Computed values

| compound | symmetry | system | theory | result |
|---|---|---|---|---|
| MnCoNi6 | P4/mmm | - | LAK | electronic DOS g(EF) 0.759 states/eV per atom; spin polarization around the Fermi energy -65.40 %; largest on-site spin moment 3.651 μB |
| δ′-dititanium nitride | - | -1.5% (001) biaxial strain | PBEsol | electronic DOS g(EF) 0.363 states/eV per atom; strain energy 8.773 meV/atom; mean in-plane stress (negative in compression) -8.010 GPa |
| FeCo2Ni3 | C2/m | at 20 GPa | PBEsol | electronic DOS g(EF) 1.049 states/eV per atom; spin polarization around the Fermi energy -66.46 %; largest on-site spin moment 2.507 μB |
| Gd3CeO4 | Amm2 | at 15 GPa | PBE | electronic DOS g(EF) 0.781 states/eV per atom; spin polarization around the Fermi energy -22.08 %; largest on-site spin moment 6.795 μB |
| C54 titanium disilicide | - | -2.4% (010) biaxial strain | PBEsol | electronic DOS g(EF) 0.369 states/eV per atom; mean in-plane stress (negative in compression) -12.82 GPa |
| Pd3PtGe2Ga2 | Pm | - | PBEsol | electronic DOS g(EF) 0.260 states/eV per atom |
| InGaBi2 | R3m | on the lattice of InGaSb2 | RPBE | electronic DOS g(EF) 0.072 states/eV per atom |
| TiCu | P-6m2 | - | vdW-DF-cx | electronic DOS g(EF) 1.092 states/eV per atom; average electron speed at the Fermi level 2.959 10⁵ m/s |